Calculated properties

formula & space group & functional & result \\
\hline
C17H19MnO2 & P-1, #2 & r²SCAN+rVV10 & electrons per atom (filled shells, O 2p) 4.5; band centre from the valence band top (filled shells, O 2p) -6.06 eV \\
YCuMgTe3 & P21/m & r²SCAN+rVV10 & electrons per atom (filled shells, Y 4d) 1.9; electrons per atom (filled shells, Cu 3d) 9.8; band centre from the valence band top (filled shells, Cu 3d) -2.77 eV; electrons per atom (filled shells, Te 5s) 1.8; band centre from the valence band top (filled shells, Te 5s) -11.28 eV; electrons per atom (filled shells, Te 5p) 4.9 \\
InZn2Ti5 & I4/mmm, #139 & DFT (r2SCAN) & electrons per atom (filled shells, Ti 3d) 3.0; band centre from the Fermi level (filled shells, Ti 3d) -1.28 eV; electrons per atom (filled shells, Zn 3d) 9.9; band centre from the Fermi level (filled shells, Zn 3d) -7.25 eV; electrons per atom (filled shells, In 5s) 1.2; band centre from the Fermi level (filled shells, In 5s) -6.38 eV \\
anti-ThCr2Si2-type BiEr2O2 & - & DFT (r2SCAN) & electrons per atom (filled shells, Er 5d) 1.4; band centre from the Fermi level (filled shells, Er 5d) -4.75 eV; electrons per atom (filled shells, Bi 6s) 1.8; band centre from the Fermi level (filled shells, Bi 6s) -10.76 eV; electrons per atom (filled shells, Bi 6p) 3.7; band centre from the Fermi level (filled shells, Bi 6p) -2.14 eV \\
barium tartrate & P21/c, #14 & r²SCAN+rVV10 & electrons per atom (filled shells, Ba 5p) 6.0; band centre from the valence band top (filled shells, Ba 5p) -10.18 eV; electrons per atom (filled shells, H 1s) 0.5; band centre from the valence band top (filled shells, H 1s) -5.73 eV; electrons per atom (filled shells, C 2p) 2.2; band centre from the valence band top (filled shells, C 2p) -5.58 eV \\
Mn4CrV3 & P4/mmm, #123 & DFT (r2SCAN) & electrons per atom (filled shells, V 3d) 3.9; band centre from the Fermi level (filled shells, V 3d) -1.86 eV; electrons per atom (filled shells, Cr 3d) 5.0; band centre from the Fermi level (filled shells, Cr 3d) -2.72 eV; electrons per atom (filled shells, Mn 3d) 5.7; band centre from the Fermi level (filled shells, Mn 3d) -2.68 eV \\
Ag2Mg5 & C2/c, #15 & DFT (r2SCAN) & electrons per atom (filled shells, Ag 4d) 9.9; band centre from the Fermi level (filled shells, Ag 4d) -5.41 eV \\
BiGa2Sr5 & I4/mcm, #140 & DFT (r2SCAN) & electrons per atom (filled shells, Bi 6p) 4.9; band centre from the Fermi level (filled shells, Bi 6p) -2.22 eV \\
Bi4AuPt3Sr2 & P-4m2, #115 & r²SCAN+rVV10 & electrons per atom (filled shells, Pt 5d) 9.2; band centre from the Fermi level (filled shells, Pt 5d) -3.14 eV; electrons per atom (filled shells, Au 5d) 9.7; band centre from the Fermi level (filled shells, Au 5d) -4.83 eV; electrons per atom (filled shells, Bi 6s) 1.8; band centre from the Fermi level (filled shells, Bi 6s) -11.28 eV \\
MgAl(HPO4)(PO4)·2H2O & P21 & DFT (r2SCAN) & electrons per atom (filled shells, Al 3p) 0.7; band centre from the valence band top (filled shells, Al 3p) -4.71 eV; electrons per atom (filled shells, H 1s) 0.4; band centre from the valence band top (filled shells, H 1s) -6.61 eV; electrons per atom (filled shells, P 3p) 1.1; band centre from the valence band top (filled shells, P 3p) -5.06 eV \\
CuRu2La4 & Cm, #8 & DFT (r2SCAN) & electrons per atom (filled shells, La 5d) 2.2; band centre from the Fermi level (filled shells, La 5d) -1.79 eV; electrons per atom (filled shells, La 4f) 0.2; band centre from the Fermi level (filled shells, La 4f) -1.56 eV; electrons per atom (filled shells, Ru 4d) 7.4; band centre from the Fermi level (filled shells, Ru 4d) -1.81 eV \\
FeP3 & Im-3, #204 & DFT (r2SCAN) & electrons per atom (filled shells, Fe 3d) 6.9; band centre from the Fermi level (filled shells, Fe 3d) -1.92 eV; electrons per atom (filled shells, P 3p) 3.4; band centre from the Fermi level (filled shells, P 3p) -3.95 eV \\
Zr2PTe & P63/mmc, #194 & DFT (r2SCAN) & electrons per atom (filled shells, Te 5p) 4.4; band centre from the Fermi level (filled shells, Te 5p) -4.28 eV \\
Sn3InRh4Ba2 & P-4m2, #115 & DFT (r2SCAN) & electrons per atom (filled shells, Ba 5p) 5.9; band centre from the Fermi level (filled shells, Ba 5p) -13.39 eV; electrons per atom (filled shells, Rh 4d) 8.6; band centre from the Fermi level (filled shells, Rh 4d) -2.23 eV; electrons per atom (filled shells, In 5s) 1.3; band centre from the Fermi level (filled shells, In 5s) -5.69 eV \\
Ru2AgBa3O9 & P-3m1, #164 & DFT (r2SCAN) & electrons per atom (filled shells, Ag 4d) 9.6; band centre from the Fermi level (filled shells, Ag 4d) -2.51 eV; electrons per atom (filled shells, Ba 5p) 5.9; band centre from the Fermi level (filled shells, Ba 5p) -11.26 eV; electrons per atom (filled shells, Ru 4d) 5.6; band centre from the Fermi level (filled shells, Ru 4d) -4.35 eV \\
CoHf3Te & P21/m, #11 & DFT (r2SCAN) & electrons per atom (filled shells, Hf 5d) 3.2; band centre from the Fermi level (filled shells, Hf 5d) -2.16 eV; electrons per atom (filled shells, Co 3d) 7.8; band centre from the Fermi level (filled shells, Co 3d) -2.12 eV; electrons per atom (filled shells, Te 5s) 1.6; band centre from the Fermi level (filled shells, Te 5s) -13.12 eV \\